Simulation summary

Within r2SCAN+rVV10, ordered CaMg0.5Cd0.5S2 (P4/mmm, No. 123) is found to have an atomic volume of 20.9 Å³ per atom.

Mg6Zr2C (0001) (P-3m1, No. 164) (slab: large) was studied in r²SCAN, where its ΔE_H* (r2SCAN) equals -0.13 eV, its ΔE_N* (r2SCAN) equals -0.82 eV and its difference in adsorption energies (H minus N) at the r²SCAN level equals 0.69 eV.